Simulation summary

At the GGA-PBEsol level, the band of the C-C stretch of CH3 bonded to C (mixed with the Si-O stretch of O bonded to C and Si; O-C stretch of CH2 bonded to C and O; one mode per cell) at the reacting site after the step O-H* + SiMe3(OEt) → O-SiMe2(OEt)* + CH4 on OH-terminated α-cristobalite SiO2(101) with 4.9 single Si-OH groups per nm² (cell area 1.6 nm²) (remark: not checked against measurements; the product may have lower forms; rough, from few k-points) shows an infrared intensity (per cell, summed over both in-plane directions) of 88 km/mol. At the GGA-PBEsol level, the band of the antisymmetric N-H stretch of hydrogen-bonded NH2 bonded to Si (one mode per cell) at the reacting site before the step N-H* + SiMe3(NMe2) → N-SiMe3* + HNMe2 on amorphous Si3N4 with 4.3 NH2 and 4.3 NH per nm² (1.2 nm² cell) (remark: not checked against measurements; one small patch, and a learned potential made the glass) shows an infrared intensity (per cell, field normal to the surface) of 2.4 km/mol. According to r²SCAN+rVV10, the band of the scissor of SiH2 bonded to two Si (one mode per cell) at the reacting site before the step H* + H* → H2(g) (with both atoms from the first of two neighbouring top atoms that aren't dimerised (SiH-H and GeH-H); each site atom also has an outer H) on H-covered Si(001)-2×1 (2.4 nm² cell) (remark: not checked against measurements) has an infrared intensity (per cell, field normal to the surface) of 16 km/mol. At the GGA-PBEsol level, the band of the Sn-O stretch of OH bonded to Sn (one mode per cell) at the reacting site after the step O-SnMe3* + H2O → O-SnMe2(OH)* + CH4 (earlier: SnMe4 binds at O-H and loses Me as CH4) on InGaZnO4 (amorphous, surface OH: 6.9 nm⁻²) (cell area 1.2 nm²) (remark: not checked against measurements; one small patch, and a learned potential made the glass; another conformer than in r2SCAN+rVV10; the product may have lower forms; rough, from few k-points) shows an infrared intensity (per cell, summed over both in-plane directions) of 170 km/mol. According to r²SCAN+rVV10, the band of the rock of CH2 bonded to C and three Mo (one mode per cell) at the reacting site before the step Et* → CH2=CH2* + H* (earlier: Et is adsorbed alone) on bare Mo(110) surface (cell area 1.1 nm²) (remark: not checked against measurements) has an infrared intensity (per cell, field normal to the surface) of 0.0 km/mol. According to rev-vdW-DF2, the band of the bend of OH bonded to two Hf (the 2nd highest in wavenumber of 6 such; 2 modes per cell) on HfO2 (amorphous, surface OH: 6.7 nm⁻²) (cell area 1.2 nm²) (remark: not checked against measurements; one small patch, and a learned potential made the glass) has an infrared intensity (per cell, field normal to the surface) of 13 km/mol.